First-principles data

crystal, symmetry, theory, mean atomic volume [Å³/atom]
W4SeS3Te4, Pm, rVV10, 22.8